Simulation summary

| compound | symmetry | system | method | remark | result |
|---|---|---|---|---|---|
| tetragonal Au2Si2Y | I4/mmm | r2SCAN-optimized geometry | r2SCAN+SOC + Boltzmann transport with a constant mean free path | the same calculation in r2SCAN missed its lab check | ordinary low-field Hall coefficient RH for B ∥ a at 295 K (negative for electrons) 4.29 ×10⁻¹⁰ m³/C; weak-field ordinary Hall constant at 295 K for a c-axis field (positive if hole-like) 2.67 ×10⁻¹⁰ m³/C; low-field ordinary Hall constant at 295 K, averaged over field directions (positive if hole-like) 3.75 ×10⁻¹⁰ m³/C |
| a-Al2O3 slab with 7.2 surface OH per nm² | - | reaction O-H* + GeH4 → O-GeH3* + H2, in-plane cell area 1.11 nm² | r2SCAN+rVV10 | one patch of a glass that a learned potential made; other bonds change too; the slab has a lower form | H-H separation at the saddle point (bond formed in the reaction) 1.17 Å; Ge–O separation at the saddle point for the bond that forms 1.96 Å; dTS(O–H) of the bond cleaved in the reaction 1.10 Å; dTS(Ge–H) of the bond cleaved in the reaction 1.74 Å; TS imaginary frequency (lower bound) 368 cm-1; ZPE(TS) − ZPE(separated reactants) 0.00 eV |
| β-Si3N4(0001) with 6.0 OH and 6.0 NH per nm² | - | reaction O-H* + Mo(NtBu)2(NMe2)2 → O-Mo(NtBu)2(NMe2)* + HNMe2 (Mo(NtBu)2(NMe2)2 = bis(tert-butylimido)bis(dimethylamido)molybdenum), 1.50 nm² cell | optB88-vdW//r2SCAN+rVV10 | not checked against measurements; the slab has a lower form | reaction energy from the separated reactants to the adsorbed products -1.87 eV; energy of the separated products relative to the separated reactants -1.38 eV; E_des of the gaseous product 0.49 eV |
| an adlayer of atomic H on Si-terminated ZrSi2(021) (axes c < a < b) | - | 0.92 nm² cell | RPBE//rev-vdW-DF2 | not checked against measurements; the surface itself rearranges | adlayer formation energy per adsorbate at 10.9/nm², with gas-phase H2 as the reference state -0.10 eV; adlayer formation energy per adsorbate at 15.3/nm², with gas-phase H2 as the reference state -0.05 eV; adlayer formation energy per adsorbate at 22.9/nm², with gas-phase H2 as the reference state 0.06 eV |
| first intermediate in the aqueous cleavage of the Si-N bond of SiF-NH at a corner of the cage Si4(NH)6, whose other corners bear H (a cluster model of silicon nitride) by water | - | 3 further explicit waters, in pure water, associative path; at this point: adduct | B3LYP-D4/C-PCM | - | Si–N distance to the leaving group 1.758 Å; Si-O bond length (entering group) 1.677 Å; angle subtended at the central atom by the added group and the leaving group 121 deg |
| Co(0001) (clean surface) | - | C atom (in C8H10O2Ru; bonded to 3 H and C; one of 2 alike) of the adsorbed product of the step Ru(dmbd)(CO)3 → Ru(dmbd)(CO)2* + CO* (dmbd = 2,3-dimethylbutadiene), adsorbate coverage of 1.19 per nm² | PBEsol ΔSCF on r2SCAN+rVV10 geometries | its lab check passed, but had no case like this; the product may have lower forms | C 1s core-level binding energy (CLBE, Fermi-level reference, aligned to one measured peak) 284.40 eV |
| sinoite (disilicon dinitride oxide) | - | Zn incorporated on the Si sublattice, N↑ − N↓ equivalent to 1 μB at q = -1 and 0 μB at q = -2 | DD-r2SCAN | - | configuration coordinate displacement ΔQ for the -1/-2 transition 1.55 amu^½ Å; maximum displacement of any atom between the q = -1 and q = -2 geometries 0.13 Å |
| gas-phase dissociation InCl2(OPh) → InCl(OPh) + Cl | - | - | r2SCAN-D4//ωB97X-D3(BJ) | not checked against measurements | bond dissociation energy (BDE) at 0 K 3.54 eV |
| [VO2(C2H4O2)(H2O)3]⁺(aq) | - | distorted octahedral, singlet, ligand bound by 1 carboxyl O, protonated at carboxyl O; ligand, in any protonation state: acetate | B3LYP-D4/C-PCM with no outer waters | - | bond distance d(O–H) for the H with the most positive atomic charge 0.973 Å; zero-point energy 379.8 kJ/mol; vanadium coordination number (CN) 6 |
| amorphous indium gallium zinc oxide with an atomic ratio of In:Ga:Zn = 5:1:6 | - | O atom (bonded to 1 In and 3 Zn; 3.60 Å from the defect) at interstitial H (charge +1; as a hydroxyl; nearest metals Zn at 2.5 Å, Zn at 2.6 Å, In at 2.6 Å, In at 2.6 Å and In at 2.8 Å) | r2SCAN meta-GGA | such values missed their lab check; a learned potential made the glass | ¹⁷O quadrupole coupling constant (C_Q) -2.79 MHz; electric field gradient asymmetry parameter 0.33 |
| amorphous SiC:H with a hydrogen content of 42 at.% (simulation cell Si40C44H60) | - | reaction Si-C + H2O → Si-OH + H-C of one molecule with one Si-C bond, at a representative 1.86 Å Si–C bond, with the attacked Si coordinated by 1 H and 3 C, and the leaving C by 4 Si at 95°, 104° and 109° to that bond | PBE0-D3(BJ) on r2SCAN+rVV10 geometries | the same calculation in r2SCAN+rVV10 missed its lab check on reaction energies; the glass is a bond-switching model | ΔE_rxn (vs. free molecule + empty glass, negative = favourable) 0.70 eV |
| orthorhombic dinickel silicide | Pnma | off-center H on the Ni site, Ni (4c), 1NN: Si, 2.32 Å | RPBE + defect scattering theory | not checked against measurements | isotropic average of the dilute-limit defect resistivity per at.% 11.3 μΩ cm per at.% |
| α-gallium nitride | - | Rh incorporated on the Ga sublattice, N↑ − N↓ equivalent to 1 μB at q = +1 and 2 μB at q = 0 | HISS + one-dimensional multiphonon theory with HSE06 coupling | from an extrapolated curve; such values missed their lab check badly, and real capture can be far faster | hole-capture cross section of the 0 charge state at 300 K, direct multiphonon process 1.1e-17 cm² |
| Mo(110) with half a monolayer of O adsorbed at three-fold hollows in a (2×1) pattern | - | surface Mo atom (bonded to H, O and 10 Mo; 1.2 Å below the adsorbate-free surface's top heavy atom; one of 2 alike) beside reacted SiHMe3 (split into C3H9Si (on O) and H (on Mo)), adsorbate coverage of 0.89 per nm² | r2SCAN on r2SCAN+rVV10 geometries | other products may be lower | atoms-in-molecules (AIM) charge on Mo in the ground state 0.33 e; Bader charge on Mo in the core-hole state, including the charge of the hole -0.11 e; spread of initial-state Mo 3d5/2 binding-energy shifts over like sites (maximum minus minimum) 0.19 eV |
| HCl adsorbed on Al-terminated θ-CuAl2(001) precovered with 13.7 O per nm² | - | 1.46 nm² cell | rev-vdW-DF2 | the surface itself rearranges; the layer rearranges into a lower form than its reference; an adsorbed state may be short-lived; the layer has a lower arrangement that the search missed; may include a further rebuilding of the surface | nearest-neighbour Cl_ads–Al_surf distance 2.62 Å; intra-adsorbate Cl–H bond length 1.30 Å |
| gas-phase dissociation GeMe2Br → GeMeBr + CH3 | - | - | r2SCAN-D4//ωB97X-D3(BJ) | not checked against measurements | bond dissociation energy (BDE) at 0 K 1.70 eV |